First-principles data

| Crystal | Case | Theory | Remark | Result |
|---|---|---|---|---|
| N vacancy with added 2 H near the interface of pseudomorphic Al0.25Ga0.75N on GaN(0001) | 1.6 Å inside GaN from interface 1, Al0.25Ga0.75N/GaN on the (0001) Ga face | HISS | one site in one model; its depth differs with its charge; not checked against measurements | binding energy of 2 H relative to free atoms (positive = bound), in charge state +2 before and after 3.68 eV |
| O vacancy with added 2 H near the interface of SiO2 on Si(001) (model 3) | depth in a-SiO2 = 1.8 Å, relative to interface 1 | r2SCAN meta-GGA | one site in one model; its depth differs with its charge; not checked against measurements | binding energy of 2 H relative to free atoms (positive = bound), in charge state 0 before and after 5.44 eV; E_bind (positive = bound) referenced to 2 H atoms in vacuum, EF = EV of Si 5.44 eV; energy to remove 2 H atoms to the free-atom limit, Fermi level at the Si midgap 5.44 eV; binding energy w.r.t. 2 gas-phase H atoms (positive when bound), Fermi level at the conduction band edge of Si 5.44 eV |
| O vacancy with added 2 H near the interface of Al-doped HfO2/SiO2 on Si(001) | 0.5 Å into the amorphous SiO2 from interface 2, the first interface of SiO2 with HfO2 | r2SCAN meta-GGA | one site in one model; not checked against measurements | binding energy of 2 H relative to free atoms (positive = bound), in charge state 0 before and after 4.87 eV; E_bind (positive = bound) referenced to 2 H atoms in vacuum, EF = EV of Si 4.87 eV; energy to remove 2 H atoms to the free-atom limit, Fermi level at the Si midgap 4.87 eV; binding energy w.r.t. 2 gas-phase H atoms (positive when bound), Fermi level at the conduction band edge of Si 4.87 eV |
| V_O–2H complex near the o-Hf0.5Zr0.5O2(100)/a-SiO2 interface | offset 1.8 Å from interface no. 1 toward the interior of the orthorhombic Hf0.5Zr0.5O2 | r2SCAN meta-GGA | one site in one model; not checked against measurements | binding energy of 2 H relative to free atoms (positive = bound), in charge state +1 before and after 3.91 eV; binding energy of 2 H relative to free atoms (positive = bound), in charge state 0 before and after 6.22 eV; binding energy of 2 H relative to free atoms (positive = bound), in charge state -1 before and after 6.30 eV; binding energy of 2 H relative to free atoms (positive = bound), in charge state -2 before and after 6.20 eV; binding energy (positive if bound) relative to 2 free H atoms (Fermi level at the CBM of orthorhombic Hf0.5Zr0.5O2) 6.20 eV |
| an O vacancy with added 2 H near the interface of orthorhombic HfO2(100) on amorphous SiO2 | 0.7 Å into the orthorhombic HfO2 from interface 1 | HSE06 hybrid DFT | one site in one model; a lower state of another sort isn't counted; not checked against measurements | binding energy of 2 H relative to free atoms (positive = bound), in charge state +2 before and after 5.27 eV; binding energy (positive if bound) relative to 2 free H atoms (Fermi level at mid-gap of orthorhombic HfO2) 5.27 eV |